Calculated properties

We ran DFT (r2SCAN) on BaCu3Zn2 in Cmcm and found that its Bader volume averaged over Ba sites is 26.4 Å3, its Bader volume averaged over Cu sites is 17.2 Å3 and its Bader volume averaged over Zn sites is 15.6 Å3.

When C15H14N2O in P21 is calculated with r2SCAN+rVV10, the calculated band gap Eg is 2.88 eV.

We ran DFT (r2SCAN) on La2YRh9 in R-3m and found that its hyperbolic bandwidth is 0.00 eV and its average interband ε₂ between 800 and 2500 nm is 54.

When LaYV2O8 in I-4m2 is calculated with r2SCAN shifted to the HSE06 gap, the direct optical absorption onset E_onset at 1 μm⁻¹ is 4.80 eV, the calculated offset of the absorption onset above the band gap is 0.27 eV, the direct optical absorption onset E_onset at 10 μm⁻¹ is 5.19 eV, the linear absorption coefficient (direct transitions, 589 nm) is 0.00 per μm and the ideal solar cell efficiency η (thickness L = 0.5 μm, direct absorption) is 0.0 %.